Computed values

ordered Ta0.5Nb0.5N in Amm2, +0.5% uniaxial strain along [100]; MACE-MPA-0 (machine-learned potential); total energy per atom referenced to zero strain 0.355 meV atom⁻¹; uniaxial stress (tension positive) 2.119 GPa
ordered W0.5Mo0.5Te2, atomically thin sheet, -0.8% biaxial strain in its plane; PET-OMat-S (machine-learned potential); total energy per atom referenced to zero strain 1.587 meV atom⁻¹; mean in-plane stress (σ_xx + σ_yy)/2 (negative in compression) -0.875 N/m
Pb2CrO5 in C2/m, +1.6% uniaxial strain along [100]; PET-MAD-S 1.6 (machine-learned potential); total energy per atom referenced to zero strain 0.845 meV atom⁻¹; uniaxial stress (tension positive) 1.046 GPa
w-InN, +1.5% uniaxial strain along [1-100], other dimensions held; LAK; total energy per atom referenced to zero strain 2.284 meV atom⁻¹; uniaxial stress (tension positive) 3.189 GPa